With DFT (r2SCAN), we obtain for NaB in P6₃/mmc, hexagonal a cell volume per atom of 15.0 Å³ per atom. Calculations on Mo₃ReS₇Te in Cm, monoclinic (+0.75% biaxial strain in the (100) plane) with PBE+D3(BJ) yield a cell volume per atom of 18.1 Å³ per atom.